Crystal & Space group & Method & Remark & Result \\
\hline
Ge3C5 & P-43m & SevenNet-0 (machine-learned potential) & - & isotropic shear modulus μ (Hill approximation) 123.9 GPa; aggregate Young's modulus Y (VRH) 321.1 GPa; C11 358.7 GPa; C12 213.6 GPa; C44 177.3 GPa; Poisson's ratio (Hill) 0.296 \\
GeHf5N8 & I-4, #82 & PET-OMat-S (machine-learned potential) & doubtful: the cell is unstable against strain in DFT & isotropic shear modulus μ (Hill approximation) 30.21 GPa; aggregate Young's modulus Y (VRH) 82.79 GPa; C11 135.6 GPa; C12 129.0 GPa; C13 64.09 GPa; C33 173.7 GPa \\
Pt3Cd4 & C2/m, #12 & PET-OMat-S (machine-learned potential) & - & isotropic shear modulus μ (Hill approximation) 20.16 GPa; aggregate Young's modulus Y (VRH) 55.66 GPa \\
RuTl3 & P4_2/mnm, #136 & PET-OMat-S (machine-learned potential) & - & isotropic shear modulus μ (Hill approximation) 32.57 GPa; aggregate Young's modulus Y (VRH) 84.03 GPa; C11 102.3 GPa; C12 53.62 GPa; C13 50.57 GPa; C33 88.03 GPa \\
Be2Zn2SeSTe2 & P3m1, #156 & PET-OMat-S (machine-learned potential) & - & isotropic shear modulus μ (Hill approximation) 27.56 GPa; aggregate Young's modulus Y (VRH) 70.78 GPa; C11 86.42 GPa; C12 40.49 GPa; C13 28.29 GPa; C33 128.6 GPa \\
Hg4SeTe2S & P1, #1 & PET-OMAD-S+D3(BJ) (machine-learned potential) & - & isotropic shear modulus μ (Hill approximation) 10.61 GPa; aggregate Young's modulus Y (VRH) 27.08 GPa; maximum zone-centre vibrational frequency of the computational cell 276.0 1/cm; E_rel (reference: Pm ordering, 46% unlike pairs) 1.563 meV per atom \\
SrCaZr2O6 & Cmmm, #65 & MACE-MPA-0 (machine-learned potential) & - & isotropic shear modulus μ (Hill approximation) 85.84 GPa; aggregate Young's modulus Y (VRH) 215.9 GPa; Poisson's ratio (Hill) 0.258; aggregate compressional wave velocity VP 7.404 km/s; polycrystalline shear wave velocity 4.230 km/s; Debye temperature (elastic) 579.9 K \\
BTaO4 & I4_1/amd, #141 & PBEsol & - & isotropic shear modulus μ (Hill approximation) 164.9 GPa; aggregate Young's modulus Y (VRH) 416.2 GPa; C11 585.4 GPa; C12 42.41 GPa; C13 188.1 GPa \\
rock salt germanium monoselenide & - & PET-MAD-S 1.6 (machine-learned potential) & - & isotropic shear modulus μ (Hill approximation) 37.16 GPa; aggregate Young's modulus Y (VRH) 91.88 GPa; C11 154.5 GPa; C12 9.89 GPa; C44 22.98 GPa; Poisson's ratio (Hill) 0.236 \\
ordered Mg0.5Zn0.5O & R-3m, #166 & rigid-ion Morse (force field) & - & isotropic shear modulus μ (Hill approximation) 106.7 GPa; aggregate Young's modulus Y (VRH) 267.1 GPa; total energy with respect to the Cm structure -95.27 meV per atom \\
zirconium diselenide & P-3m1, #164 & optB88-vdW & - & isotropic shear modulus μ (Hill approximation) 26.06 GPa; aggregate Young's modulus Y (VRH) 64.10 GPa; C11 117.4 GPa; C12 26.96 GPa; C13 14.23 GPa \\
ZrMoN2 & P-3m1, #164 & PET-OMat-S (machine-learned potential) & - & isotropic shear modulus μ (Hill approximation) 147.0 GPa; aggregate Young's modulus Y (VRH) 370.8 GPa; C11 393.0 GPa; C12 121.2 GPa; C13 213.4 GPa; C33 514.5 GPa \\